{"formula": "Mg2Pd10H(010) surface", "sg": "No. 35", "xc": "RPBE", "adsorption energy of H by RPBE [eV]": -0.49, "adsorption energy of O by RPBE [eV]": 1.21, "adsorption energy of H less that of O by RPBE [eV]": -1.70}
{"formula": "SrLa8Ir5(20-1) surface", "sg": "No. 12", "xc": "RPBE", "adsorption energy of H by RPBE [eV]": -0.57, "adsorption energy of CO by RPBE [eV]": -1.534, "adsorption energy of H less that of CO by RPBE [eV]": 0.96}
{"formula": "GaAlTe3(010) surface", "sg": "No. 9", "xc": "RPBE", "remark": "relaxed again to a volume 12% larger than its try's", "adsorption energy of H by RPBE [eV]": 0.49}
{"formula": "PtGaSn(111) surface", "sg": "No. 216", "xc": "RPBE", "adsorption energy of H by RPBE [eV]": -0.05, "adsorption energy of OH by RPBE [eV]": 0.07, "adsorption energy of H less that of OH by RPBE [eV]": -0.12}
{"formula": "Pd20Te7", "sg": "R-3", "xc": "RPBE", "adsorption energy of H by RPBE [eV]": -0.41, "adsorption energy of H less that of OOH by RPBE [eV]": -4.32}
{"formula": "La2Pd3Ga2(112) surface", "sg": "No. 63", "xc": "RPBE", "adsorption energy of H by RPBE [eV]": -0.248, "adsorption energy of CO by RPBE [eV]": -0.84, "adsorption energy of H less that of CO by RPBE [eV]": 0.59}
{"formula": "Ag2Zn3(111) surface", "sg": "No. 12", "case": "slab: large", "xc": "RPBE", "remark": "relaxed again to a volume 9% larger than its try's", "adsorption energy of H by RPBE [eV]": 0.315}
{"formula": "W7Mo(110) surface", "sg": "No. 229", "xc": "RPBE", "adsorption energy of H by RPBE [eV]": -0.61, "adsorption energy of N by RPBE [eV]": -1.67, "adsorption energy of H less that of N by RPBE [eV]": 1.06}